Computed values

Formula & System & Functional & Bond length between Zn and the ligand O atom [Å] & Zn–OH distance [Å] & Shortest bond distance between zinc and an aqua ligand [Å] & Longest Zn–O(aqua) distance [Å] \\
\hline
[Zn(HCO$_3$)(OH)(H$_2$O)$_3$] dissolved in water & trigonal bipyramidal, singlet, ligand bound by 1 O, protonated at O; ligand, in any protonation state: carbonate & B3LYP-D4/C-PCM with no outer waters & 2.025 & 1.917 & 2.102 & 2.218 \\